QSGW predicts that ordered AgIn0.5Al0.5Se2 (I-4, No. 82) has a QSGW direct band gap of 2.31 eV.